DFT results

| Compound | Symmetry | Functional | Volume [Å³ per atom] |
|---|---|---|---|
| Ti6VIn | R-3m | r²SCAN | 17.8 |